Within DFT-PBEsol, Ta substituting for Ga in GaSb (x_Ta = 12.5%) (remark: doubtful: the moment doesn't fit the electron count, so bands are partly filled on this k-mesh) is found to have a total spin moment per cell of 1.718 μ_B and a max. atomic spin moment ms of 0.860 μ_B.
Within r²SCAN+D3(BJ)-ATM, Sb substituting for Si in CaSiN2 in I-42d, no. 122 (1 in every 16 substituted) is found to have a total spin moment per cell of 1 μ_B and a max. atomic spin moment ms of 0.114 μ_B.
Within vdW-DF-C09, Ir substituting for Ge in alpha-cristobalite GeO2 in P41212 (1 in 8) is found to have a total spin moment per cell of 3 μ_B and a max. atomic spin moment ms of 1.688 μ_B.
Pt substituting for Ga in Ga2Se2Te in I41md, no. 109 (1 in every 16 substituted) was studied in DFT-r2SCAN, where its total spin moment per cell equals 1 μ_B and its max. atomic spin moment ms equals 0.332 μ_B.
Within DFT-r2SCAN, P substituting for O (2-fold site) in V3SrO7 in Pmmn, no. 59 (1 in every 28 substituted) is found to have a total spin moment per cell of 11 μ_B and a max. atomic spin moment ms of 0.780 μ_B.
Zn substituting for In in InLiP2O7 in P21, no. 4 (1 in every 4 substituted) was studied in DFT-PBEsol, where its total spin moment per cell equals 1 μ_B and its max. atomic spin moment ms equals 0.109 μ_B.
Sn substituting for Y in delafossite CuYO2 in R-3m, no. 166 (1 in every 7 substituted) was studied in DFT-PBEsol, where its total spin moment per cell equals 0.999 μ_B and its max. atomic spin moment ms equals 0.283 μ_B.
Ni substituting for Mn in YMn3Al4O12 in Im-3 (1 in 6) was studied in DFT-PBEsol (remark: not the ground state; doubtful: the moment doesn't fit the electron count, so bands are partly filled on this k-mesh), where its total spin moment per cell equals 20.46 μ_B and its max. atomic spin moment ms equals 3.624 μ_B.
Within r²SCAN+D3(BJ), Rh substituting for Ag in tetragonal InAgS2 (1 in every 8 substituted) is found to have a total spin moment per cell of 2.071 μ_B and a max. atomic spin moment ms of 1.325 μ_B.
Fe substituting for Mo in rocksaline MoMgN2 (1 in every 8 substituted) was studied in vdW-DF-cx+U (remark: doubtful: the moment doesn't fit the electron count, so bands are partly filled on this k-mesh), where its total spin moment per cell equals 2.6 μ_B and its max. atomic spin moment ms equals 3.533 μ_B.
Rh substituting for Zn in Al2ZnO4 spinel (1 in every 8 substituted) was studied in mTASK, where its total spin moment per cell equals 3 μ_B and its max. atomic spin moment ms equals 2.314 μ_B.
Hf substituting for Zn in chalcopyrite-type SnZnP2 (1 in every 8 substituted) was studied in DFT (LDA) (remark: doubtful: the moment doesn't fit the electron count, so bands are partly filled on this k-mesh), where its total spin moment per cell equals 0.513 μ_B and its max. atomic spin moment ms equals 0.173 μ_B.
Within DFT-r2SCAN, S substituting for Cl (site 1 of 2) in Li6NCl3 in P-3m1 (1 in 12) (remark: doubtful: the moment doesn't fit the electron count, so bands are partly filled on this k-mesh) is found to have a total spin moment per cell of 0.777 μ_B and a max. atomic spin moment ms of 0.142 μ_B.
Within DFT-PBEsol, Ti substituting for Ga in β-GaSe (1 in every 16 substituted) is found to have a total spin moment per cell of 1 μ_B and a max. atomic spin moment ms of 1.029 μ_B.
Within rev-vdW-DF2, B substituting for C in C in P6/mmm (1 in 36) (remark: doubtful) is found to have a total spin moment per cell of 0.104 μ_B and a max. atomic spin moment ms of 0.006 μ_B.
Ag substituting for Zn (6-fold site) in ordered inverse spinel TiZn2O4 (1 in every 8 substituted) was studied in DFT-PBEsol (remark: doubtful: the moment doesn't fit the electron count, so bands are partly filled on this k-mesh), where its total spin moment per cell equals 0.616 μ_B and its max. atomic spin moment ms equals 0.262 μ_B.